Computed values

* CaMg2Bi2 (space group P-3m1): PET-MAD-S 1.6 (machine-learned potential) (remark: without LO-TO splitting) highest optical phonon frequency at Γ 230 cm⁻¹
* W4Ag3 (space group Fmm2): RPBE density of states N(E) averaged over approximately E_F ± 0.2 eV 0.591 states/eV per atom